DFT results

- Ba2Mg3Ag2 (C2/m): r2SCAN mean Bader charge on barium atoms 1.08 e, mean Bader charge on magnesium atoms 0.45 e, mean Bader charge on silver atoms -1.75 e
- SrCeAsP (R3m): r²SCAN+rVV10 electron effective mass m* 32.00 m_e
- BaPdGe<sub>2</sub>Si (I4mm): HSE06 calculated electronic band gap 0.00 eV
- WRu<sub>3</sub> (I4/mmm): r2SCAN reflectance (λ = 450 nm) 61 %, reflectance (λ = 550 nm) 69 %, reflectance (λ = 633 nm) 72 %, reflectance (λ = 650 nm) 72 %
- YPdAuSi<sub>2</sub> (I-4m2): r2SCAN shear modulus of elasticity 57.9 GPa, tensile modulus 152 GPa, Poisson's ratio 0.31, mass per unit volume 8.47 g/cc, B 136 GPa, universal anisotropy index A^U 0.19
- MgCu<sub>2</sub> (Fd-3m): r2SCAN DOS(E<sub>F</sub>) 0.39 per eV per atom
- Sc<sub>6</sub>IrAs<sub>2</sub> (P-62m): r2SCAN ΔH<sub>f</sub> -1.01 eV per atom
- Ca<sub>3</sub>Ag<sub>2</sub>Si<sub>4</sub> (C2/m): r2SCAN unscreened Drude plasma frequency ħω_p 3.45 eV, minimum unscreened plasma energy over polarizations 2.12 eV, position of the lowest plasmon resonance 13.42 eV, solar-weighted absorptance of an optically thick sample 56 %, visible light transmission (VLT) through a 10 nm film 33 %, spectral extent of optical hyperbolicity 0.19 eV
- Ti<sub>4</sub>Pd<sub>5</sub> (P6<sub>3</sub>/mcm): r2SCAN DOS(E<sub>F</sub>) 0.84 per eV per atom
- NiSn<sub>4</sub> (P4/mmm): r2SCAN resistivity–mean free path product along the worst axis 11.1 ×10⁻¹⁶ Ω m²
- Rb<sub>2</sub>MgNiH<sub>6</sub> (P-3m1): r2SCAN ΔH<sub>f</sub> -0.26 eV per atom
- La<sub>6</sub>OsPt<sub>2</sub>Cl<sub>3</sub> (C2/m): r²SCAN+rVV10 reflectance (λ = 450 nm) 34 %, reflectance (λ = 550 nm) 22 %, reflectance (λ = 633 nm) 27 %, reflectance (λ = 650 nm) 30 %